Simulation summary

formula & symmetry & method & volume [Å³ per atom] \\
\hline
SbAs$_{9}$Cl$_{26}$ & P1 & rev-vdW-DF2 & 30.3 \\
Nb$_{2}$AsSe & P-6m2 & r2SCAN+rVV10 & 17.6 \\
Rb$_{3}$K$_{3}$BaHfNb$_{6}$O$_{21}$ & P1 & r2SCAN meta-GGA & 13.5 \\
Sn2Ge2SeS3 & Pm & rev-vdW-DF2 & 23.4 \\